Simulation summary

Crystal & Symmetry & Case & Functional & Remark & Result \\
\hline
platinum boride Pt$_2$B & P6$_3$/mmc, No. 194 & zirconium replacing platinum, 1 of 16 replaced & r²SCAN & - & D(E) averaged from about 0.4 eV below to about 0.4 eV above E$_F$ 0.380 states/eV per atom \\
vanadium nickel silicide VNi$_2$Si$_3$ & P$\bar{4}$m2, No. 115 & - & AM05 & - & D(E) averaged from about 0.4 eV below to about 0.4 eV above E$_F$ 0.666 states/eV per atom \\
hafnium zirconium nitride Hf$_3$ZrN$_4$ & R3m, No. 160 & - & r²SCAN & - & D(E) averaged from about 0.4 eV below to about 0.4 eV above E$_F$ 0.315 states/eV per atom \\
intermetallic TaPd$_9$Ga$_2$ & P4/mmm, No. 123 & neutral palladium-on-tantalum antisite defect, 48-atom supercell & PBEsol & - & D(E) averaged from about 0.4 eV below to about 0.4 eV above E$_F$ 0.656 states/eV per atom \\
Mn$_8$Os$_2$SiGe & C2/m, No. 12 & - & r²SCAN & - & D(E) averaged from about 0.4 eV below to about 0.4 eV above E$_F$ 0.671 states/eV per atom; spin polarization around the Fermi energy -0.84 %; largest atomic spin magnetic moment 3.432 Bohr magnetons \\
D022 TaPd3 & I4/mmm & Al substituting for Ta, 1 in 9 & PBEsol & - & D(E) averaged from about 0.4 eV below to about 0.4 eV above E$_F$ 0.398 states/eV per atom \\
Cr3Fe3GeAs2 & P31m & Mn substituting for Fe, 1 in 9 & HSE12s & doubtful: the cell isn't fully relaxed & D(E) averaged from about 0.4 eV below to about 0.4 eV above E$_F$ 0.232 states/eV per atom; spin polarization around the Fermi energy 57.14 %; total spin magnetic moment of the cell 67 Bohr magnetons; largest atomic spin magnetic moment 4.309 Bohr magnetons \\
SrRh4Si3 & P4/mmm & neutral Si-on-Rh antisite, 32-atom cell & HSE12s & - & D(E) averaged from about 0.4 eV below to about 0.4 eV above E$_F$ 0.292 states/eV per atom \\